{"compound": "amorphous SiO2 with 4.1 OH/nm²", "system": "reaction O-H* + HfCp(NMe2)3 → O-Hf(C5H5)(NMe2)2* + HNMe2 (HfCp(NMe2)3 = (cyclopentadienyl)tris(dimethylamido)hafnium) at a full inhibitor layer of butanoic acid (bound by nPrCOOH + OH* → C4H7O2* + H2O; 3.4 per nm²), 1.45 nm² surface unit cell", "method": "r²SCAN+rVV10", "remark": "not checked against measurements; from a constrained structure, not a true saddle; one patch of a glass that a learned potential made; the slab has a lower form", "transition-state energy referenced to the reactants at infinite separation [eV]": 0.21, "E_TS − E_IS, with the adsorbed state as initial state (IS) [eV]": 1.05, "transition-state energy difference between the inhibited and uninhibited surfaces (inhibited − uninhibited, each at its best site) [eV]": 1.80}
{"compound": "InGaZnO4", "space_group": "P2/m, #10", "system": "W on the In site, ordered cation arrangement, at the In site with 6 O nearest neighbours, mean distance 2.19 Å, net magnetization 1 μB in charge state +2 and 2 μB in charge state +1", "method": "DD-r²SCAN", "remark": "such values missed their lab check", "emission bandwidth at 0 K for hole capture by a center of charge +1 [eV]": 0.51}
{"compound": "β-Ga2O3", "system": "C on the O site, charge -2, on the O site with 4 Ga at 1.87 to 2.07 Å, atom: C with 4 Ga at 1.86 to 1.95 Å, part of the defect", "method": "r²SCAN ΔSCF", "remark": "such values missed their lab check", "initial-state contribution to the C 1s core-level shift relative to interstitial C in charge state +4 [eV]": -10.78}
{"compound": "SiHCl2(ads) → SiCl2(ads) + H(ads) on the Mo(110) surface", "method": "optB88-vdW//rev-vdW-DF2", "remark": "not checked against measurements", "surface reaction energy ΔE, each adsorbate in its own cell [eV]": -0.19}
{"compound": "a free-standing (-111) film of 5 cation layers cut from monoclinic (P21/c) HfO2", "system": "with 1 × (3 O replaced by 2 N) on each face per 44 Å² cell", "method": "r²SCAN+rVV10", "remark": "not checked against measurements; the k-mesh can miss a band edge", "average bulk-based EA of the two surfaces [eV]": 2.37}
{"compound": "S_Ru defect 3.0 Å below the Ru(10-10) surface", "method": "rev-vdW-DF2", "S z-coordinate relative to the top atoms of the clean slab (positive towards vacuum) [angstrom]": -3.34, "off-site displacement of S [angstrom]": 0.50, "d_min(S–Ru) [angstrom]": 2.33, "Bader charge of the sulfur atom [e]": -0.42, "maximum displacement of the host atoms [angstrom]": 0.11}
{"compound": "HF2⁻-mediated Si–O bond scission in the SiO2 model cluster Si(OSiH3)2(OH)-OH in water", "system": "3 extra explicit H2O, [etchant] = 1 M, associative pathway", "method": "ωB97M-V/C-PCM//B3LYP-D4", "remark": "this method missed its lab check", "Gibbs energy change ΔG for forming the prereaction complex from the separated reactants at 25 °C [kJ mol⁻¹]": 11.9, "ΔG‡(TS1) vs. separated reactants (Si–F formation, 25 °C) [kJ mol⁻¹]": 52.9, "Gibbs free energy of the first intermediate (adduct) relative to the separated reactants at 25 °C [kJ mol⁻¹]": 30.8, "ΔG(TS2, 2 H transfers) vs. separated reactants at 25 °C [kJ mol⁻¹]": 43.0, "G(INT2, adduct) − G(separated reactants) at 25 °C [kJ mol⁻¹]": 33.7, "Gibbs energy ΔG of the post-reactive complex relative to the reactants at infinite separation (25 °C) [kJ mol⁻¹]": 17.7}
{"compound": "a single Ru adatom on Si(111), with one F on each top Si atom", "method": "HSE06//r²SCAN+rVV10", "remark": "the same calculation in r2SCAN+rVV10 missed its lab check on barriers; it lies within the top layers, so is no ordinary adatom; may depend on the cell and k-mesh; assumes that the spin changes freely along the path; an idealized termination", "lowest hopping diffusion barrier [eV]": 1.431}